With transition-state theory on r²SCAN+rVV10, we obtain for the reaction Si-O + NH3 → Si-NH2 + H-O of one molecule with one Si-O bond in Si$_{30}$B$_{8}$O$_{72}$ glass (a borosilicate with cation ratio B:Si = 4:15) (site selected as typical, Si–O distance 1.61 Å, first shell of 4 O for the attacked Si and 2 Si for the leaving O, Si–O–Si = 153°) (remark: not checked against measurements; the glass is a bond-switching model; other bonds change too; includes the molecule's move from another atom, where it may react more easily; no tunnelling or back reaction) a decadic logarithm of the kinetic prefactor in s⁻¹ with the zero-point vibrational term at 25 °C of 15.5, a decadic logarithm of the rate coefficient in s⁻¹ for a molecule in the site neighbouring the bond at 400 °C of -3.1, a decadic logarithm of the kinetic prefactor in s⁻¹ with the zero-point vibrational term at 400 °C of 14.1, a decadic logarithm of the rate coefficient in s⁻¹ for a molecule in the site neighbouring the bond at 900 °C of 3.8 and a decadic logarithm of the kinetic prefactor in s⁻¹ with the zero-point vibrational term at 900 °C of 13.7.

With transition-state theory on r²SCAN+rVV10, we obtain for the reaction Si-C + HBr → Si-Br + H-C of one molecule with one Si-C bond in H-free amorphous silicon oxycarbide with 9 at.% C (Si$_{42}$C$_{10}$O$_{64}$ model) (for a representative 1.89 Å bond between the Si under attack (bound to 2 O, 2 C) and the leaving-group C (bound to 4 Si, at 82°, 112° and 120° to the bond)) (remark: not checked against measurements; the glass is a bond-switching model; no tunnelling or back reaction) a decadic logarithm of the kinetic prefactor in s⁻¹ with the zero-point vibrational term at 900 °C of 11.9.

With transition-state theory on r²SCAN+rVV10, we obtain for the reaction Se-Se + H2O → Se-OH + H-Se of one molecule with one Se-Se bond in non-crystalline As$_{2}$Se$_{3}$ (selected Se–Se bond, r = 2.36 Å, low TS energy, attacked Se bound to 1 Se and 1 As, leaving Se bound to 1 Se and 1 As at 99° to the bond) (remark: not checked against measurements; a learned potential made the glass; a higher saddle may lie on the way; no tunnelling or back reaction) a decadic logarithm of the kinetic prefactor in s⁻¹ with the zero-point vibrational term at 25 °C of 13.6, a decadic logarithm of the rate coefficient in s⁻¹ for a molecule in the site neighbouring the bond at 400 °C of 1.7, a decadic logarithm of the rate in s⁻¹, normalised per bond, with the dissolved molecules in equilibrium with 1 bar of gas at 400 °C of -3.5, a decadic logarithm of the kinetic prefactor in s⁻¹ with the zero-point vibrational term at 400 °C of 12.3, a decadic logarithm of the rate coefficient in s⁻¹ for a molecule in the site neighbouring the bond at 900 °C of 5.8 and a decadic logarithm of the rate in s⁻¹, normalised per bond, with the dissolved molecules in equilibrium with 1 bar of gas at 900 °C of 0.3.

With transition-state theory on r²SCAN+rVV10, we obtain for the reaction Zn-O + CH3OH → Zn-OCH3 + H-O of one molecule with one Zn-O bond in amorphous InGaZnO4 (at one 1.99 Å bond picked as typical, with the attacked Zn bonded to 5 O, and the leaving O to 3 Zn and 1 Ga at angles of 101°, 105° and 132° to the bond) (remark: not checked against measurements; a learned potential made the glass; other bonds change too; a higher saddle may lie on the way; no tunnelling or back reaction) a decadic logarithm of the kinetic prefactor in s⁻¹ with the zero-point vibrational term at 25 °C of 12.7, a decadic logarithm of the kinetic prefactor in s⁻¹ with the zero-point vibrational term at 400 °C of 12.9 and a decadic logarithm of the kinetic prefactor in s⁻¹ with the zero-point vibrational term at 900 °C of 13.0.

With transition-state theory on r²SCAN+rVV10, we obtain for the reaction La-O + NH3 → La-NH2 + H-O of one molecule with one La-O bond in non-crystalline La$_{2}$Hf$_{2}$O$_{7}$ (a single bond of length 2.43 Å selected for low TS energy, target La bound to 5 O, departing O bound to 1 Hf plus 2 La at 118° and 129° from the bond) (remark: not checked against measurements; a learned potential made the glass; other bonds change too; the attacked bond doesn't fully break; no tunnelling or back reaction) a decadic logarithm of the kinetic prefactor in s⁻¹ with the zero-point vibrational term at 25 °C of 15.1, a decadic logarithm of the kinetic prefactor in s⁻¹ with the zero-point vibrational term at 400 °C of 13.9 and a decadic logarithm of the kinetic prefactor in s⁻¹ with the zero-point vibrational term at 900 °C of 13.6.

With transition-state theory on r²SCAN+rVV10, we obtain for the reaction Si-O + HBr → Si-Br + H-O of one molecule with one Si-O bond in amorphous Si$_{40}$O$_{70}$ cell representing SiOₓ at x = 1.75 (one bond picked for low TS energy, r = 1.65 Å, attacked Si coordination: 3 O + 1 Si, leaving O coordination: 2 Si, angle at leaving atom: 135°) (remark: not checked against measurements; the glass is a bond-switching model; rough, as the saddle's unstable mode wasn't resolved; no tunnelling or back reaction) a decadic logarithm of the kinetic prefactor in s⁻¹ with the zero-point vibrational term at 900 °C of 11.9.

With transition-state theory on r²SCAN+rVV10, we obtain for the reaction Si-H + NH3 → Si-NH2 + H2 of one molecule with one Si-H bond in amorphous Si:H at 10 at.% H concentration (cell composition H$_{12}$Si$_{108}$) (at one representative 1.5 Å bond, attacked Si with bond lengths Si–H 1.50 Å and Si–Si 2.35, 2.36 and 2.36 Å, leaving H bonded to 1 Si) (remark: not checked against measurements; a learned potential made the glass; the highest of 2 saddles; no tunnelling or back reaction) a decadic logarithm of the kinetic prefactor in s⁻¹ with the zero-point vibrational term at 25 °C of 15.4, a decadic logarithm of the rate coefficient in s⁻¹ for a molecule in the site neighbouring the bond at 400 °C of 11.3, a decadic logarithm of the kinetic prefactor in s⁻¹ with the zero-point vibrational term at 400 °C of 14.0, a decadic logarithm of the rate coefficient in s⁻¹ for a molecule in the site neighbouring the bond at 900 °C of 12.1 and a decadic logarithm of the kinetic prefactor in s⁻¹ with the zero-point vibrational term at 900 °C of 13.6.

Calculations on the reaction B-N + HBr → B-Br + H-N of one molecule with one B-N bond in amorphous SiBCN with 8% H (modelled as Si28B24N54C8H10) (at one 1.43 Å bond picked as typical, with the attacked B bonded to 2 N and 1 C, and the leaving N to 2 B and 1 Si at angles of 107° and 120° to the bond) with transition-state theory on r²SCAN+rVV10 (remark: not checked against measurements; the glass is a bond-switching model; the highest of 2 saddles; the attacked bond doesn't fully break; no tunnelling or back reaction) yield a decadic logarithm of the kinetic prefactor in s⁻¹ with the zero-point vibrational term at 25 °C of 12.0, a decadic logarithm of the kinetic prefactor in s⁻¹ with the zero-point vibrational term at 400 °C of 11.8 and a decadic logarithm of the kinetic prefactor in s⁻¹ with the zero-point vibrational term at 900 °C of 11.8.